First-principles data

Sc2GaAl3N6 (space group Cm), neutral Sc vacancy (site 1 of 2), 36-atom cell; PBEsol (remark: doubtful); total magnetic moment per cell 3 μ_B
rhombohedral indium gallium sulfide InGaS3 (space group #161); SCAN (remark: doubtful: it includes the strain energy of another functional's geometry); E_f -0.7 eV per atom